Calculated properties

With r2SCAN meta-GGA, we obtain for Te-site Sb (SbTe) (site 1 of 4) in ordered Mg0.125Cd0.875Te (space group Fmm2, #42) (1 in 24) a substitutional energy of 1.8 eV.